a-TiO2 slab with 4.1 surface OH per nm², HfCl4 adsorbed on a full inhibitor layer of ethanol (bound by EtOH + OH* → C2H5O* + H2O; 4.1 per nm²), less one molecule per cell,, cell footprint 1.46 nm²
functional: r2SCAN+rVV10
remark: one patch of a glass that a learned potential made
shortest distance from the molecule's Cl to the surface's Ti: 2.63 Å
shortest distance from the molecule's Hf to the surface's O: 2.15 Å
shortest distance from the molecule's Hf to an inhibitor's O: 2.12 Å
height of the precursor's Hf above the undisturbed layer's top heavy atom: -0.4 Å
net Bader charge of the adsorbed molecule: -0.12 e